Calculated properties

- AgLiTl2IBrCl2 [Pmm2]: hybrid DFT (HSE06) (remark: doubtful: the cell and its end members may not have kept one structure) alloy formation enthalpy from the Pmm2 parent compounds Tl2LiAgBr2Cl2 and Tl2LiAgI2Cl2 -3.242 meV atom⁻¹